Simulation summary

amorphous InGaZnO4 of low density (5.24 g/cm³), O atom (bonded to 1 In, 1 Ga and 1 Zn; 2.85 Å from the defect) at interstitial H (charge -1; as H on metal; nearest metals In at 1.8 Å, In at 1.9 Å, Zn at 2.8 Å, Zn at 3.0 Å and Zn at 3.3 Å) by DFT (r2SCAN) (remark: such values missed their lab check; a learned potential made the glass; usually not the lowest form at this charge; includes a lasting rearrangement of the glass) -> quadrupole coupling C_Q of ¹⁷O 4.76 MHz, field-gradient asymmetry η 0.62
amorphous indium gallium zinc oxide with an atomic ratio of In:Ga:Zn = 2:1:2, O atom (bonded to 2 In and 1 Ga at 1.90 to 2.11 Å), defect-free quenched configuration #2 by HSE06 on r²SCAN geometries (remark: such values missed their lab check; a learned potential made the glass) -> quadrupole coupling C_Q of ¹⁷O 5.37 MHz
non-crystalline In-Ga oxide of metal composition In:Ga = 1:1, O atom (bonded to 2 In and 1 Ga; 3.74 Å from the defect) at interstitial H (charge -1; as H on metal; nearest metals Ga at 1.7 Å, In at 2.0 Å, Ga at 3.3 Å, In at 3.3 Å and In at 3.4 Å) by DFT (r2SCAN) (remark: such values missed their lab check; a learned potential made the glass; usually not the lowest form at this charge) -> quadrupole coupling C_Q of ¹⁷O 3.78 MHz, field-gradient asymmetry η 0.46
amorphous indium gallium zinc oxide with an atomic ratio of In:Ga:Zn = 4:1:1, O atom (bonded to 2 In and 2 Zn; 3.06 Å from the defect) at an O vacancy holding one H (charge +1; as H on metal; the missing O was bonded to 2 In, 1 Ga and 1 Zn; nearest metals In at 2.1 Å, Ga at 2.1 Å, In at 2.2 Å, Zn at 2.4 Å and Zn at 3.4 Å) by HSE06 on r²SCAN geometries (remark: such values missed their lab check; a learned potential made the glass) -> quadrupole coupling C_Q of ¹⁷O -1.40 MHz
non-crystalline In-Ga oxide of metal composition In:Ga = 1:5, O atom (bonded to 3 Ga; 3.49 Å from the defect) at interstitial H (charge -1; as H on metal; nearest metals Ga at 1.6 Å, In at 2.5 Å, Ga at 3.0 Å, Ga at 3.2 Å and Ga at 3.5 Å) by DFT (r2SCAN) (remark: such values missed their lab check; a learned potential made the glass; usually not the lowest form at this charge) -> quadrupole coupling C_Q of ¹⁷O 5.76 MHz, field-gradient asymmetry η 0.67
amorphous indium gallium zinc oxide with an atomic ratio of In:Ga:Zn = 1:3:2, O atom (bonded to 1 In, 2 Ga and 1 Zn at 1.93 to 2.24 Å), defect-free quenched configuration #3 by HSE06 on r²SCAN geometries (remark: such values missed their lab check; a learned potential made the glass; the sign means little, as η is near 1) -> quadrupole coupling C_Q of ¹⁷O -2.61 MHz
non-crystalline Ga-Zn oxide of metal composition Ga:Zn = 1:5, O atom (bonded to 1 Ga and 2 Zn at 1.84 to 1.95 Å), defect-free quenched configuration #2 by HSE06 on r²SCAN geometries (remark: such values missed their lab check; a learned potential made the glass; the sign means little, as η is near 1) -> quadrupole coupling C_Q of ¹⁷O 4.78 MHz
amorphous indium gallium zinc oxide with an atomic ratio of In:Ga:Zn = 3:1:2, O atom (bonded to 3 In and 1 Zn at 1.94 to 2.25 Å), defect-free quenched configuration #4 by r²SCAN with semicore states (remark: such values missed their lab check; a learned potential made the glass) -> quadrupole coupling C_Q of ¹⁷O 1.36 MHz
non-crystalline In-Ga oxide of metal composition In:Ga = 3:1, O atom (bonded to 2 In and 1 Ga; to 3 In and 1 Ga without the defect; 2.97 Å from the defect) at interstitial H (charge -1; as H on metal; nearest metals In at 1.8 Å, In at 2.0 Å, Ga at 3.3 Å, Ga at 3.4 Å and Ga at 3.5 Å) by DFT (r2SCAN) (remark: such values missed their lab check; a learned potential made the glass; usually not the lowest form at this charge; includes a lasting rearrangement of the glass; the sign means little, as η is near 1) -> quadrupole coupling C_Q of ¹⁷O 3.94 MHz, field-gradient asymmetry η 0.92
non-crystalline Ga-Zn oxide of metal composition Ga:Zn = 2:1, O atom (bonded to 3 Ga; 2.10 Å from the defect) at an O vacancy holding two H (charge +2; as one H on metal and a hydroxyl; the missing O was bonded to 3 Ga; nearest metals Ga at 1.6 Å, Ga at 2.0 Å, Ga at 2.7 Å, Ga at 3.4 Å and Ga at 3.4 Å) by LAK on r²SCAN geometries (remark: such values missed their lab check; a learned potential made the glass; includes a lasting rearrangement of the glass) -> quadrupole coupling C_Q of ¹⁷O 5.43 MHz
amorphous indium gallium zinc oxide with an atomic ratio of In:Ga:Zn = 2:1:1, O atom (bonded to 2 In and 2 Zn; 3.09 Å from the defect) at an O vacancy holding one H (charge -1; as H on metal; the missing O was bonded to 2 In and 1 Ga; nearest metals In at 1.9 Å, Ga at 2.1 Å, In at 2.3 Å, Zn at 2.7 Å and Zn at 3.2 Å) by HSE06 on r²SCAN geometries (remark: such values missed their lab check; a learned potential made the glass; it may ionize in a larger cell; metals trap two of the electrons, and in HSE06 such forms are almost never as stable as charge +1) -> quadrupole coupling C_Q of ¹⁷O -1.53 MHz
non-crystalline In-Zn oxide of metal composition In:Zn = 1:5, O atom (bonded to 1 In and 3 Zn; 3.71 Å from the defect) at an O vacancy (charge 0; the missing O was bonded to 3 In; nearest metals In at 1.8 Å, In at 1.9 Å, In at 2.3 Å, Zn at 3.1 Å and Zn at 3.2 Å) by DFT (r2SCAN) (remark: such values missed their lab check; a learned potential made the glass) -> quadrupole coupling C_Q of ¹⁷O -2.75 MHz, field-gradient asymmetry η 0.07
amorphous In2O3, O atom (bonded to 3 In; to 4 In without the defect; 2.95 Å from the defect) at interstitial H (charge -1; as H on metal; nearest metals In at 1.9 Å, In at 2.0 Å, In at 2.8 Å, In at 2.8 Å and In at 3.1 Å) by LAK on r²SCAN geometries (remark: such values missed their lab check; a learned potential made the glass; usually not the lowest form at this charge; includes a lasting rearrangement of the glass) -> quadrupole coupling C_Q of ¹⁷O 3.30 MHz
amorphous In-Zn oxide (In:Zn = 1:3), O atom (bonded to 1 In and 3 Zn; 3.42 Å from the defect) at interstitial H (charge -1; as a hydroxyl; nearest metals Zn at 2.0 Å, Zn at 2.2 Å, Zn at 2.6 Å, In at 2.6 Å and Zn at 2.7 Å) by HSE06 on r²SCAN geometries (remark: such values missed their lab check; a learned potential made the glass; it may ionize in a larger cell; metals trap two of the electrons, and in HSE06 such forms are almost never as stable as charge +1) -> quadrupole coupling C_Q of ¹⁷O 3.50 MHz
amorphous indium gallium zinc oxide with an atomic ratio of In:Ga:Zn = 4:2:3, O atom (bonded to 4 In; 3.16 Å from the defect) at interstitial H (charge -1; as H on metal; nearest metals In at 1.8 Å, In at 2.2 Å, Zn at 2.4 Å, In at 2.5 Å and In at 3.1 Å) by DFT (r2SCAN) (remark: such values missed their lab check; a learned potential made the glass; usually not the lowest form at this charge) -> quadrupole coupling C_Q of ¹⁷O 2.53 MHz, field-gradient asymmetry η 0.85